1. MoSeTe (#8), -1.5% biaxial strain parallel to (100): rev-vdW-DF2 (remark: doubtful) electron effective mass m* 0.50 m_0